DFT results

1. Cu₃AsTe₄ (I-42m), in the Cu₃SbTe₄ lattice: DFT-r2SCAN mean distance to the nearest neighbour 2.606 Å, mean distance from the As site to its 4 nearest neighbours 2.737 Å
2. Rb3SbF6 (R3), +2% biaxial strain in the (0001) plane, other dimensions held: DFT-HSE06 mean distance to the nearest neighbour 2.367 Å, shortest distance from F to its first shell of neighbours 2.056 Å, longest distance from F to its first shell of neighbours 2.343 Å
3. Ga₄Al₂AsSb₅ (C2), (001)-plane biaxial strain: +1%, cell clamped out of plane: DFT-HSE06 mean distance to the nearest neighbour 2.596 Å, shortest distance from Sb to its first shell of neighbours 2.650 Å, longest distance from Sb to its first shell of neighbours 2.687 Å
4. TaRh₂Co (Ama2), in the WRh₂Co lattice: DFT-PBEsol mean distance to the nearest neighbour 2.581 Å, mean distance from the Ta site to its 12 nearest neighbours 2.656 Å
5. VAu₇ (I4/mmm), in the VPd₇ lattice: DFT-PBEsol mean distance to the nearest neighbour 2.691 Å, mean distance from the Au site to its 12 nearest neighbours 2.727 Å
6. ordered Sr₀.₅Ca₀.₅O (R-3m), (0001)-plane biaxial strain: +2%, cell clamped out of plane: DFT-HSE06 mean distance to the nearest neighbour 2.507 Å, shortest distance from Sr to its first shell of neighbours 2.573 Å, longest distance from Sr to its first shell of neighbours 2.573 Å
7. Ga₃Al₂As₄Sb (Cm), in the Ga₃Al₂P₄Sb lattice: DFT-r2SCAN mean distance to the nearest neighbour 2.401 Å, mean distance from the As site to its 4 nearest neighbours 2.393 Å
8. In₂Al₅P₅Sb₂ (R3m), in the In₂Al₅P₅As₂ lattice: DFT-r2SCAN mean distance to the nearest neighbour 2.405 Å, mean distance from the Sb site to its 4 nearest neighbours 2.541 Å
9. Cs2BaPb2Te4 (C2/m), +3.6% shear strain between [001] and [010]: DFT-HSE06 mean distance to the nearest neighbour 3.237 Å, shortest distance from Ba to its first shell of neighbours 3.472 Å, longest distance from Ba to its first shell of neighbours 3.525 Å
10. BeFeSi (I4mm), in the BeOsSi lattice: DFT-r2SCAN mean distance to the nearest neighbour 2.447 Å, mean distance from the Fe site to its 10 nearest neighbours 2.472 Å
11. Cr₃Co (Pm-3n), uniaxially strained by +1.6% along [001], zero transverse strain: DFT-PBEsol mean distance to the nearest neighbour 2.287 Å, shortest distance from Co to its first shell of neighbours 2.479 Å, longest distance from Co to its first shell of neighbours 2.508 Å
12. Ni₄Se (I-42m), in the Pd₄Se lattice: DFT-PBEsol mean distance to the nearest neighbour 2.382 Å, mean distance from the Ni site to its 12 nearest neighbours 2.840 Å
13. BaSr₂CaS₄ (Cmmm), (001)-plane biaxial strain: -3%, cell clamped out of plane: DFT-HSE06 mean distance to the nearest neighbour 2.892 Å, shortest distance from Ba to its first shell of neighbours 3.048 Å, longest distance from Ba to its first shell of neighbours 3.083 Å
14. TiFeN (P4/nmm), ↑↑↓↓ spin order: DFT-PBEsol mean distance to the nearest neighbour 1.976 Å
15. PtNb₂Se₆ (C2/m), (010)-plane biaxial strain: +1.6%, cell clamped out of plane: r²SCAN+D3(BJ) mean distance to the nearest neighbour 2.532 Å, shortest distance from Se to its first shell of neighbours 2.457 Å, longest distance from Se to its first shell of neighbours 2.764 Å
16. LiSmPd₂P₂ (P-3m1), in the LiSmCu₂P₂ lattice: DFT-PBEsol mean distance to the nearest neighbour 2.465 Å, mean distance from the Pd site to its 7 nearest neighbours 2.447 Å